Computed values

Crystal; System; Theory; Result
WZrPdSe6; neutral tungsten-on-selenium antisite defect (WSe) (site 6 of 6) in a sheet, 27-site supercell; DFT-r2SCAN; "z_max − z_min of the atomic positions 4.556 Å; mean radial displacement of the defect's first coordination shell (positive outward) 0.147 Å; maximum host-atom displacement Δr_max 1.377 Å"
ordered BiSbSe1.5Te1.5; neutral bismuth-on-tellurium antisite defect (BiTe) (3-fold site) in a sheet, 20-site supercell; DFT-HSE06; "z_max − z_min of the atomic positions 7.921 Å; mean radial displacement of the defect's first coordination shell (positive outward) -0.098 Å; maximum host-atom displacement Δr_max 0.391 Å"
Mo3NbS8; neutral molybdenum monovacancy (VMo) (site 2 of 3) in a sheet, 36-site supercell; DFT-r2SCAN; "z_max − z_min of the atomic positions 3.122 Å; mean radial displacement of the defect's first coordination shell (positive outward) 0.064 Å; maximum host-atom displacement Δr_max 0.089 Å"
CoC4N2H4Cl2; neutral carbon-on-chlorine antisite defect (CCl) in a sheet, 26-site supercell; DFT-r2SCAN; "z_max − z_min of the atomic positions 4.120 Å; mean radial displacement of the defect's first coordination shell (positive outward) -0.148 Å; maximum host-atom displacement Δr_max 0.261 Å"
BiSF; oxygen-for-sulfur substitution (OS) in a sheet, 8.33% O doping; DFT-HSE06; "z_max − z_min of the atomic positions 2.666 Å; average distance from the impurity site to the 3 nearest atoms 2.264 Å; relative change in area per atom -1.092 %"
nickel trifluoride (NiF3); (11-20) slab, approximately 10 Å thick, with H on the outermost F sites; DFT-PBEsol; "z_max − z_min of the atomic positions 8.550 Å; nearest-neighbor distance between a substituted site and the rest of the film 1.423 Å"
Mo4NbSSe9; neutral molybdenum-on-selenium antisite defect (MoSe) (site 2 of 5) in a sheet, 30-site supercell; DFT-r2SCAN; "z_max − z_min of the atomic positions 3.655 Å; mean radial displacement of the defect's first coordination shell (positive outward) 0.026 Å; maximum host-atom displacement Δr_max 0.270 Å"
palladium(II) chloride (PdCl2); neutral chlorine monovacancy (VCl) in a sheet, 36-site supercell; DFT-HSE06; "z_max − z_min of the atomic positions 3.321 Å; mean radial displacement of the defect's first coordination shell (positive outward) -0.002 Å; maximum host-atom displacement Δr_max 1.101 Å"
AgSeO3; neutral selenium-on-silver antisite defect (SeAg) in a sheet, 20-site supercell; DFT-PBEsol; "z_max − z_min of the atomic positions 5.816 Å; mean radial displacement of the defect's first coordination shell (positive outward) -0.332 Å; maximum host-atom displacement Δr_max 1.428 Å"
ordered PtS0.5Se1.5; neutral platinum-on-selenium antisite defect (PtSe) (site 1 of 2) in a sheet, 24-site supercell; DFT-HSE06; "z_max − z_min of the atomic positions 2.752 Å; mean radial displacement of the defect's first coordination shell (positive outward) 0.004 Å; maximum host-atom displacement Δr_max 0.033 Å"
HfSSe; neutral selenium-on-hafnium antisite defect (SeHf) (next to 2 S and 4 Se) in a sheet, 36-site supercell; DFT-r2SCAN; "z_max − z_min of the atomic positions 3.205 Å; mean radial displacement of the defect's first coordination shell (positive outward) -0.037 Å; maximum host-atom displacement Δr_max 0.042 Å"
InGa3Se3S; neutral Se vacancy (next to 1 Ga and 2 In) in a sheet, 32-atom cell; DFT-r2SCAN; "z_max − z_min of the atomic positions 5.231 Å; mean radial displacement of the defect's first coordination shell (positive outward) -0.273 Å; maximum host-atom displacement Δr_max 0.407 Å"